Calculated properties

r2SCAN shifted to the HSE06 gap predicts that trigonal O5 Rb3 Ru1 (space group P3121, no. 152) has a theoretical absorption onset energy minus bandgap of 0.00 eV, a direct-transition absorption onset at α = 10 × 10⁴ cm⁻¹ of 1.72 eV, an absorption coefficient at 589 nm from direct transitions of 2.1 per μm and a theoretical maximum power conversion efficiency of a 0.5 μm thick solar cell from direct absorption of 20.9 %.
r2SCAN+rVV10 shifted to the HSE06 gap gives rhombohedral Bi2 Hg1 K2 Rb2 (space group R-3m, no. 166) a theoretical absorption onset energy minus bandgap of 0.58 eV, a direct-transition absorption onset at α = 10 × 10⁴ cm⁻¹ of 2.05 eV, an absorption coefficient at 589 nm from direct transitions of 14 per μm and a theoretical maximum power conversion efficiency of a 0.5 μm thick solar cell from direct absorption of 18.9 %.